DFT results

Within PET-MAD-S 1.6 (machine-learned potential), the (100) face of monoclinic AgCu₉ [C2/m] (d_slab = 12.1 Å) is found to have a γ_surf of 1.84 J/m2.
Cu_Mg in cubic magnesium hexafluorotitanate [Fm3̄m] (1 out of 8) was studied in r2SCAN, where its substitution energy equals 6.73 eV.